First-principles data

Formula; Space group; Case; Method; Remark; Result; experimental value
wurtzite-derived ZnSiN₂(100) slab; -; 7.9 Å thick film; RPBE; doubtful: it includes the strain energy of another functional's geometry; γ_surf 1.7 J m⁻²; -
tetragonal SnO; -; 2D sheet, 3 ML; DFT-LDA; -; CBM depth below vacuum 3.8 eV; SnO (P4/nmm): electron affinity 3.8 eV (printed film about 4 nm thick, UPS)
spinel MgRh2O4; Fd-3m; neutral Rh vacancy, 28-atom cell; HSE; -; "calculated width of the largest electronic gap close to EF 0.977 eV; calculated energy of the lowest unoccupied state relative to the highest occupied state 0.846 eV; total spin magnetic moment of the cell 1 Bohr magnetons; largest atomic spin magnetic moment 0.623 Bohr magnetons"; -
Ti₄S₄TeSe₃; -; Cl_Se center in a sheet, substituted fraction x = 1/9; r²SCAN; doubtful; work function 5.4 eV; -
Zn₂MgSe₃; #156; Cd_Zn center (site 2 of 2), substituted fraction x = 1/8; r²SCAN; -; "unit-cell edge length a 4.097 angstrom; c lattice constant 10.06 angstrom; mean distance between the dopant and its 4 nearest neighbours 2.631 angstrom; volumetric strain based on volume per atom 2.085 %"; -
PtSnSe₄; #15; 2D sheet, 1 monolayer; GGA-PBE; -; ionization energy 5.9 eV; -
Cd2Hg4S3Te3; P3m1; Bi substituting for S (next to 3 Cd and 1 Hg), 1 in 9; MACE-MPA-0 (machine-learned potential); -; energy of substitution 1.2 eV; -
Au₃Pd₂(100) slab; #12; 12.1 Å thick film; GGA-PBEsol; -; work function 5.1 eV; -
Cu₄Zr₂ScHfSi₈; #107; -; GGA-PBE; -; "mass per unit volume 5.917 g/cm^3; mean nearest-neighbour distance 2.548 angstrom; unit-cell edge length a 5.249 angstrom; c lattice constant 18.02 angstrom; Hf–neighbour distance averaged over the 12 closest atoms 2.858 angstrom; Sc–neighbour distance averaged over the 12 closest atoms 2.861 angstrom"; -
LiAsSe2; C2/m; neutral Li vacancy, 32-atom cell, from the pure elements; PET-OMAD-S (machine-learned potential); -; formation energy E_f 2.7 eV; -
ZrSi₅N₈; #82; neutral Zr_Si center (site 2 of 2), 28-atom simulation cell, with respect to the elemental phases; AM05; doubtful: it includes the strain energy of another functional's geometry; formation energy E_f -1.6 eV; -
alpha-Sn(111) slab; -; film thickness: 3.8 Å, termination: H; r²SCAN; -; calculated band-gap energy 0.9 eV; bulk Sn (α (gray tin), Fd-3m): band gap 0.0 eV (zero-gap)